Simulation summary

According to PBE, a (11-20) slab of intermetallic LaY in R3m (film thickness 5.5 Å) has an E_surf of 0.92 J/m2.
At the r²SCAN level, a (101) slab of intermetallic Zr2Fe in I4/mcm (film thickness 4.2 Å) shows an E_surf of 1.78 J/m2.
According to PET-MAD-S 1.6+D3(BJ) (machine-learned potential), a (100) slab of gallium aluminum phosphide Ga2AlP3 in I-4m2 (film thickness 7.7 Å) has an E_surf of 1.08 J/m2.
At the AM05 level, a (001) slab of intermetallic Au2Ni3Sn2 in C2/m (film thickness 10.0 Å) (remark: doubtful: it includes the strain energy of another functional's geometry) shows an E_surf of 1.32 J/m2.
According to MACE-MPA-0 (machine-learned potential), the (100) surface of HfZr2N3 in P21/m (5.6 Å film) has an E_surf of 2.35 J/m2.
According to r²SCAN, a (001) slab of B19 IrMo (film thickness 9.6 Å) has an E_surf of 2.63 J/m2.
According to PET-OMAD-S (machine-learned potential), a (001) slab of intermetallic PtSn4 in Ccce (film thickness 12.8 Å) has an E_surf of 0.77 J/m2.
According to SCAN, a (10-10) slab of Cd6SeTe5 in P31m (film thickness 6.9 Å) (remark: doubtful: it includes the strain energy of another functional's geometry) has an E_surf of 0.27 J/m2.
At the PET-OMat-S (machine-learned potential) level, a (100) slab of GaSeTeTl in P4/mbm (film thickness 4.2 Å) shows an E_surf of 0.15 J/m2.
At the WC level, a (111) slab of CaF2-type cobalt disilicide (film thickness 18.4 Å) (remark: doubtful: it includes the strain energy of another functional's geometry) shows an E_surf of 1.68 J/m2.
According to PBEsol, a (11-20) slab of calcium magnesium telluride CaMgTe2 in P3m1 (film thickness 7.1 Å) has an E_surf of 0.33 J/m2.
At the SevenNet-l3i5 (machine-learned potential) level, the (110) surface of HfZr2CN2 in I4mm (9.2 Å film) shows an E_surf of 1.34 J/m2.
At the PBE level, a (11-20) slab of AsIn3NP in P3m1 (film thickness 4.0 Å) (remark: doubtful: it includes the strain energy of another functional's geometry) shows an E_surf of 0.34 J/m2.
At the PET-MAD-S 1.6 (machine-learned potential) level, a (100) slab of As2In3N in I-4m2 (film thickness 4.1 Å) shows an E_surf of 0.46 J/m2.
At the r²SCAN level, a (100) slab of ordered Ta0.5Nb0.5As0.5P0.5 in Imm2 (film thickness 5.1 Å) shows an E_surf of 2.57 J/m2.
At the LDA level, the (10-10) surface of wurtzite InP in P63mc (10.7 Å film) shows an E_surf of 0.69 J/m2. In experiments on InP (F-43m), the surface energy is 0.86 J/m² ((110) face, fracture surface energy).
According to RPBE+D3, a (010) slab of Al2In2N3P in Cm (film thickness 3.5 Å) (remark: doubtful: it includes the strain energy of another functional's geometry) has an E_surf of 1.09 J/m2.
At the PBEsol level, a (100) slab of BaS2Te in P-42_1m (film thickness 14.4 Å) shows an E_surf of 0.39 J/m2.
At the AM05 level, a (001) slab of intermetallic Mg4Ni3 in C2/m (film thickness 10.7 Å) (remark: doubtful: it includes the strain energy of another functional's geometry) shows an E_surf of 1.08 J/m2.
According to LDA, the (100) surface of Cd3F2Br4 in I4/mmm (4.0 Å film) has an E_surf of 0.33 J/m2.
At the MACE-MPA-0 (machine-learned potential) level, a (11-20) slab of ordered Hf0.5Zr0.5C in P-6m2 (film thickness 8.3 Å) shows an E_surf of 3.03 J/m2.
According to r²SCAN, the (100) surface of TiVO4 in P-421m (6.8 Å film) (remark: doubtful: it includes the strain energy of another functional's geometry) has an E_surf of 0.83 J/m2.
At the BLYP level, a (11-20) slab of O3-type sodium chromium disulfide (film thickness 8.8 Å) (remark: doubtful: it includes the strain energy of another functional's geometry) shows an E_surf of 0.66 J/m2.
At the PBEsol level, a (010) slab of oP10-iron tetraboride (film thickness 7.9 Å) (remark: doubtful) shows an E_surf of 3.96 J/m2.
At the PBE level, a (100) slab of α-cristobalite silicon dioxide in P4_12_12 (film thickness 5.0 Å) shows an E_surf of 0.67 J/m2. Experimentally, SiO2 (phase not stated) has a mean surface energy of 0.2577 J/m² (powder, filler surface in air, sum of dispersion and polar components, gravimetric wetting measurement).
According to r2SCAN+rVV10, a (101) slab of tetrataenite (FeNi) (film thickness 10.3 Å) (remark: doubtful: it includes the strain energy of another functional's geometry) has an E_surf of 2.66 J/m2.
At the PBE level, a (10-10) slab of intermetallic PdNi2 in P-3m1 (film thickness 9.1 Å) (remark: doubtful) shows an E_surf of 1.72 J/m2.
According to PBEsol, a (11-20) slab of 1H-AlCaSi (film thickness 10.5 Å) has an E_surf of 1.12 J/m2.
According to PBEsol, a (001) slab of theta-aluminium oxide (film thickness 10.9 Å) has an E_surf of 1.65 J/m2. Measurements on Al2O3 (phase not stated) find a mean surface energy of 0.905 J/m² (polycrystal).
According to LDA, a (010) slab of intermetallic MnFe3 in C2/m (film thickness 4.8 Å) (remark: doubtful) has an E_surf of 3.69 J/m2.
At the PET-OMat-S (machine-learned potential) level, the (001) surface of FeTi2S2Se2 in C2/m (10.5 Å film) shows an E_surf of 1.12 J/m2.
At the PET-OMat-S (machine-learned potential) level, a (100) slab of zirconium platinum germanide ZrPtGe2 in Pmn2_1 (film thickness 4.1 Å) shows an E_surf of 1.07 J/m2.